Computed values

[PET-OMAD-S (machine-learned potential)] CdBe3Se2Te2 in Pm: frequency of the lowest Γ-point optical mode (negative values denote imaginary frequencies) = 46.46 cm-1
[r²SCAN] rutile hafnia, relaxed from the rutile structure: crystallographic density D_x = 9.397 g/cm3, mean nearest-neighbour (NN) spacing = 2.079 Å, lattice parameter along the a axis = 4.817 Å, c-axis lattice parameter = 3.206 Å, shortest interatomic distance involving Hf = 2.079 Å; vs experimental value: HfO2 (phase not stated): density 10 g/cm³
[r²SCAN] wurtzite indium(III) nitride, ε_biax = -3% in the (10-10) plane: c-axis lattice parameter = 5.555 Å, crystallographic density D_x = 7.071 g/cm3, mean nearest-neighbour (NN) spacing = 2.142 Å, shortest In–neighbor distance in the first coordination shell = 2.142 Å, maximum distance from In to its first-shell neighbors = 2.149 Å, out-of-plane strain normal to (10-10) = 2.805 %; vs experimental value: unstrained InN (P63mc): a = 3.533, c = 5.693 Å (300 K); unstrained InN (wurtzite, P63mc): density 6.916 g/cm³ (X-ray density)
[MACE-MPA-0+D3(BJ) (machine-learned potential)] InSbSe2Te in R3m, ε_biax = +1% in the (0001) plane: V/N = 28 Å³/atom